First-principles data

Within r2SCAN meta-GGA, Y$_{2}$Au$_{3}$Zn (Fmmm, no. 69) is found to have a free-carrier plasma energy without interband screening of 4.78 eV, a lowest bare plasma energy over all polarisations of 4.24 eV, a lowest plasmon frequency of 12.30 eV, a plasmonic figure of merit −ε′/ε″ at 633 nm of 0.72, a solar absorptance of an opaque sample of 33 % and a visible light transmission (VLT) through a 10 nm film of 41 %.
PdPtP (Pnma, no. 62) was studied in r2SCAN meta-GGA, where its free-carrier plasma energy without interband screening equals 3.41 eV, its lowest bare plasma energy over all polarisations equals 3.36 eV, its lowest plasmon frequency equals 18.89 eV, its plasmonic figure of merit −ε′/ε″ at 633 nm equals 0.18, its solar absorptance of an opaque sample equals 41 % and its visible light transmission (VLT) through a 10 nm film equals 24 %.
Within r2SCAN meta-GGA, Ti$_{4}$NbIr$_{3}$ (Pmmm, no. 47) is found to have a free-carrier plasma energy without interband screening of 3.82 eV, a lowest bare plasma energy over all polarisations of 2.82 eV, a lowest plasmon frequency of 11.51 eV, a plasmonic figure of merit −ε′/ε″ at 633 nm of 0.10, a solar absorptance of an opaque sample of 38 % and a visible light transmission (VLT) through a 10 nm film of 16 %.
Li$_{2}$PtP (R3m, no. 160) was studied in r2SCAN meta-GGA, where its free-carrier plasma energy without interband screening equals 5.90 eV, its lowest bare plasma energy over all polarisations equals 1.37 eV, its lowest plasmon frequency equals 17.89 eV, its threshold photon energy ħω_ib for interband absorption equals 0.80 eV, its plasmonic figure of merit −ε′/ε″ at 633 nm equals 0.79 and its solar absorptance of an opaque sample equals 47 %.
Y$_{2}$NiIrGa$_{4}$ (Amm2, no. 38) was studied in r2SCAN meta-GGA, where its free-carrier plasma energy without interband screening equals 3.94 eV, its lowest bare plasma energy over all polarisations equals 2.96 eV, its lowest plasmon frequency equals 14.68 eV, its solar absorptance of an opaque sample equals 44 %, its visible light transmission (VLT) through a 10 nm film equals 25 % and its spectral width of the hyperbolic regime equals 0.00 eV.
Within r2SCAN meta-GGA, CaY2InO (P4/mmm) is found to have a free-carrier plasma energy without interband screening of 2.97 eV, a lowest bare plasma energy over all polarisations of 2.41 eV, a lowest plasmon frequency of 0.69 eV, an optical transparency window width ΔE above the plasmon of 0.12 eV, a solar absorptance of an opaque sample of 50 % and a visible light transmission (VLT) through a 10 nm film of 25 %.
Nd$_{2}$Zn$_{15}$Ge$_{2}$ (R-3m, no. 166) was studied in r2SCAN meta-GGA, where its free-carrier plasma energy without interband screening equals 4.13 eV, its lowest plasmon frequency equals 13.38 eV, its plasmonic figure of merit −ε′/ε″ at 633 nm equals 0.05, its solar absorptance of an opaque sample equals 34 %, its visible light transmission (VLT) through a 10 nm film equals 12 % and its spectral width of the hyperbolic regime equals 0.00 eV.
Within r2SCAN meta-GGA, Sc$_{6}$CP$_{2}$Se$_{3}$ (C2/m, no. 12) is found to have a free-carrier plasma energy without interband screening of 3.49 eV, a lowest bare plasma energy over all polarisations of 2.80 eV, a lowest plasmon frequency of 1.30 eV, an optical transparency window width ΔE above the plasmon of 0.00 eV, a solar absorptance of an opaque sample of 63 % and a visible light transmission (VLT) through a 10 nm film of 45 %.
Sc$_{6}$IrGe$_{2}$ (P-62m, no. 189) was studied in r2SCAN meta-GGA, where its free-carrier plasma energy without interband screening equals 1.87 eV, its lowest bare plasma energy over all polarisations equals 1.45 eV, its lowest plasmon frequency equals 8.52 eV, its solar absorptance of an opaque sample equals 49 %, its visible light transmission (VLT) through a 10 nm film equals 34 % and its spectral width of the hyperbolic regime equals 0.00 eV.
Mg$_{5}$AgAu$_{2}$In$_{2}$ (P4/mbm, no. 127) was studied in r2SCAN meta-GGA, where its free-carrier plasma energy without interband screening equals 5.99 eV, its lowest bare plasma energy over all polarisations equals 5.82 eV, its lowest plasmon frequency equals 9.82 eV, its plasmonic figure of merit −ε′/ε″ at 633 nm equals 2.2, its solar absorptance of an opaque sample equals 14 % and its visible light transmission (VLT) through a 10 nm film equals 23 %.
Within r2SCAN meta-GGA, LuIr$_{3}$B$_{2}$ (P6/mmm, no. 191) is found to have a free-carrier plasma energy without interband screening of 4.38 eV, a lowest bare plasma energy over all polarisations of 3.31 eV, a lowest plasmon frequency of 22.81 eV, a solar absorptance of an opaque sample of 44 %, a visible light transmission (VLT) through a 10 nm film of 23 % and a spectral width of the hyperbolic regime of 0.00 eV.
Within r2SCAN meta-GGA, BaIn$_{3}$ (P6$_{3}$/mmc, no. 194) is found to have a free-carrier plasma energy without interband screening of 3.95 eV, a lowest bare plasma energy over all polarisations of 3.03 eV, a lowest plasmon frequency of 9.96 eV, a plasmonic figure of merit −ε′/ε″ at 633 nm of 0.58, a solar absorptance of an opaque sample of 39 % and a visible light transmission (VLT) through a 10 nm film of 31 %.
Within r2SCAN meta-GGA, Mn2FeRh (I-4m2) is found to have a free-carrier plasma energy without interband screening of 3.76 eV, a lowest bare plasma energy over all polarisations of 3.30 eV, a lowest plasmon frequency of 10.99 eV, a solar absorptance of an opaque sample of 41 %, a visible light transmission (VLT) through a 10 nm film of 17 % and a spectral width of the hyperbolic regime of 0.00 eV.
Sc$_{3}$CoNi$_{2}$ (P4/mmm, no. 123) was studied in r2SCAN meta-GGA, where its free-carrier plasma energy without interband screening equals 5.46 eV, its lowest bare plasma energy over all polarisations equals 4.83 eV, its lowest plasmon frequency equals 13.92 eV, its solar absorptance of an opaque sample equals 45 %, its visible light transmission (VLT) through a 10 nm film equals 40 % and its spectral width of the hyperbolic regime equals 0.00 eV.
Within r2SCAN+rVV10, GaBi (P4/nmm, no. 129) is found to have a free-carrier plasma energy without interband screening of 3.81 eV, a lowest bare plasma energy over all polarisations of 3.16 eV, a lowest plasmon frequency of 13.78 eV, a solar absorptance of an opaque sample of 43 %, a visible light transmission (VLT) through a 10 nm film of 14 % and a spectral width of the hyperbolic regime of 0.00 eV.
Cu3Au-type VPt$_{3}$ was studied in r2SCAN meta-GGA, where its free-carrier plasma energy without interband screening equals 4.69 eV, its solar absorptance of an opaque sample equals 36 %, its visible light transmission (VLT) through a 10 nm film equals 10 % and its mean interband ε″ (800–2500 nm) equals 42.
Within r2SCAN meta-GGA, Rh$_{2}$NiGa (Fm-3m, no. 225) is found to have a free-carrier plasma energy without interband screening of 4.63 eV, a lowest plasmon frequency of 17.16 eV, a plasmonic figure of merit −ε′/ε″ at 633 nm of 0.13, a solar absorptance of an opaque sample of 39 %, a visible light transmission (VLT) through a 10 nm film of 17 % and a mean interband ε″ (800–2500 nm) of 27.
Ag2Au2Ga (Cmcm) was studied in r2SCAN meta-GGA, where its free-carrier plasma energy without interband screening equals 6.96 eV, its lowest bare plasma energy over all polarisations equals 6.49 eV, its plasmonic figure of merit −ε′/ε″ at 633 nm equals 1.6, its solar absorptance of an opaque sample equals 21 %, its visible light transmission (VLT) through a 10 nm film equals 33 % and its spectral width of the hyperbolic regime equals 0.00 eV.
Within r2SCAN meta-GGA, Sr2RhAgC (P4/mmm) is found to have a free-carrier plasma energy without interband screening of 4.20 eV, a lowest bare plasma energy over all polarisations of 2.11 eV, a lowest plasmon frequency of 9.40 eV, a threshold photon energy ħω_ib for interband absorption of 0.67 eV, a plasmonic figure of merit −ε′/ε″ at 633 nm of 0.13 and a solar absorptance of an opaque sample of 49 %.
Within r2SCAN meta-GGA, ordered Hf$_{0.5}$Zr$_{1.5}$Cu (P4/mmm, no. 123) is found to have a free-carrier plasma energy without interband screening of 3.64 eV, a lowest bare plasma energy over all polarisations of 3.09 eV, a lowest plasmon frequency of 16.06 eV, a plasmonic figure of merit −ε′/ε″ at 633 nm of 0.29, a solar absorptance of an opaque sample of 39 % and a visible light transmission (VLT) through a 10 nm film of 26 %.
YRh$_{2}$Ge$_{2}$ (I4/mmm, no. 139) was studied in r2SCAN meta-GGA, where its free-carrier plasma energy without interband screening equals 4.13 eV, its lowest bare plasma energy over all polarisations equals 3.44 eV, its lowest plasmon frequency equals 15.14 eV, its plasmonic figure of merit −ε′/ε″ at 633 nm equals 0.04, its solar absorptance of an opaque sample equals 44 % and its visible light transmission (VLT) through a 10 nm film equals 31 %.
Pd$_{2}$ZnAl$_{4}$ (P4/mmm, no. 123) was studied in r2SCAN meta-GGA, where its free-carrier plasma energy without interband screening equals 6.84 eV, its lowest bare plasma energy over all polarisations equals 6.66 eV, its lowest plasmon frequency equals 16.59 eV, its solar absorptance of an opaque sample equals 34 %, its visible light transmission (VLT) through a 10 nm film equals 23 % and its spectral width of the hyperbolic regime equals 0.00 eV.
Within r2SCAN meta-GGA, La$_{2}$Rh$_{3}$CuGa$_{4}$ (P-4m2, no. 115) is found to have a free-carrier plasma energy without interband screening of 4.31 eV, a lowest bare plasma energy over all polarisations of 2.93 eV, a lowest plasmon frequency of 13.19 eV, a plasmonic figure of merit −ε′/ε″ at 633 nm of 0.16, a solar absorptance of an opaque sample of 37 % and a visible light transmission (VLT) through a 10 nm film of 25 %.
Within r2SCAN meta-GGA, Sr$_{2}$Rh$_{3}$Sb (P6$_{3}$/mmc, no. 194) is found to have a free-carrier plasma energy without interband screening of 2.86 eV, a lowest bare plasma energy over all polarisations of 2.54 eV, a lowest plasmon frequency of 11.46 eV, a plasmonic figure of merit −ε′/ε″ at 633 nm of 0.15, a solar absorptance of an opaque sample of 41 % and a visible light transmission (VLT) through a 10 nm film of 27 %.